formula	space group	method	result
Lu2SiS	R-3m	DFT-PBEsol	near-Fermi-level density of states (DOS, window half-width ≈ 0.2 eV) 0.321 states/eV per atom; ⟨v_F⟩ 4.491 10⁵ m/s; G_VRH 42.85 GPa; VRH Young's modulus 109.2 GPa; c11 118.7 GPa; c12 57.38 GPa
CsMg3ZnPAs2	Pmm2	DFT-PBEsol	electron band mass 0.28 m₀